Simulation summary

## TlY2Te6 (space group I4/mmm, tetragonal)
r2SCAN+rVV10 results
crystallographic density Dx: 6.72 g/cm³
energy relative to competing phases: 58 meV atom⁻¹
E_coh: 3.85 eV/atom
DOS(EF): 0.17 per eV per atom

## CaRhZnH (space group P-6m2, hexagonal)
GGA-PBEsol results
crystallographic density Dx: 5.79 g/cm³
DOS(EF): 0.28 per eV per atom

## Li4CuCl5 (space group R3m, rhombohedral)
r2SCAN+rVV10 results
crystallographic density Dx: 2.26 g/cm³
energy relative to competing phases: 32 meV atom⁻¹
E_coh: 3.51 eV/atom

## Mn2RuPt (space group P4/mmm, tetragonal)
GGA-PBE results
crystallographic density Dx: 12.41 g/cm³
energy relative to competing phases: 22 meV atom⁻¹
E_coh: 5.24 eV/atom
DOS(EF): 0.74 per eV per atom

## Cd5Te4Cl2 (space group P42/nmc, tetragonal)
r2SCAN+rVV10 results
crystallographic density Dx: 5.44 g/cm³
energy relative to competing phases: 22 meV atom⁻¹
E_coh: 2.50 eV/atom

## TlIn(BO3)2 (space group R-3)
r²SCAN results
crystallographic density Dx: 6.59 g/cm³
energy relative to competing phases: -1 meV atom⁻¹
E_coh: 5.39 eV/atom

## In3TaSe2 (space group P-6m2, hexagonal)
GGA-PBEsol results
crystallographic density Dx: 7.95 g/cm³
DOS(EF): 0.34 per eV per atom

## NaB6 (space group Pm-3m, cubic)
r²SCAN results
crystallographic density Dx: 2.04 g/cm³
energy relative to competing phases: 37 meV atom⁻¹
E_coh: 5.52 eV/atom
DOS(EF): 0.15 per eV per atom
experimental value: NaB6 (phase not stated): density 2.12 g/cm³ (300 K, pycnometric)

## ZrCuP (space group Pnma, orthorhombic)
GGA-PBEsol results
crystallographic density Dx: 7.09 g/cm³
DOS(EF): 0.21 per eV per atom

## yttrium metaborate (space group C2, monoclinic)
GGA-PBEsol results
crystallographic density Dx: 2.97 g/cm³

## cubic perovskite BaNbO3
PBE0 results
crystallographic density Dx: 6.80 g/cm³

## Rb3YF6 (space group Fm-3m, cubic)
r2SCAN+rVV10 results
crystallographic density Dx: 3.56 g/cm³
energy relative to competing phases: 84 meV atom⁻¹
E_coh: 4.75 eV/atom